DFT results

tetragonal FeBiO4 (I41md, no. 109) was studied in r2SCAN+U, where its mh (∥ ab) equals 1.4 m0 and its hole effective mass along c equals 3.4 m0.
Within r2SCAN+rVV10, Fr2KBr3 (P-3m1) is found to have a mh (∥ ab) of 6.3 m0 and a hole effective mass along c of 3.5 m0.
Within r²SCAN, trigonal InLiAs (P-3m1, no. 164) is found to have a mh (∥ ab) of 0.94 m0 and a hole effective mass along c of 0.057 m0.
monoclinic NpPaCa2O8 (P2/m, no. 10) was studied in r²SCAN, where its hole mass 2° off the bc-plane normal equals 1.4 m0, its hole mass along the b-axis equals 3.2 m0 and its hole effective mass at 2 degrees from the crystallographic c direction equals 7.7 m0.
tetragonal Sr3As2 (strontium arsenide) (I-42d, no. 122) was studied in r2SCAN+rVV10, where its mh (∥ ab) equals 0.68 m0 and its hole effective mass along c equals 2.2 m0.
rhombohedral NbInMg2O6 (R3, no. 146) was studied in r²SCAN, where its mh (∥ ab) equals 2.1 m0 and its hole effective mass along c equals 4.1 m0.
monoclinic IrRb2Te3O12 (C2/m, no. 12) was studied in r²SCAN, where its hole effective mass at 6° from the a axis equals 1.2 m0, its hole mass along the b-axis equals 2.7 m0 and its hole mass 6° off the ab-plane normal equals 7.5 m0.
Within r²SCAN, orthorhombic TlVO3 (thallium metavanadate) (Pbcm, no. 57) is found to have a hole mass along the b-axis of 1.3 m0, a hole effective mass along a of 2.8 m0 and a hole effective mass along c of 18 m0.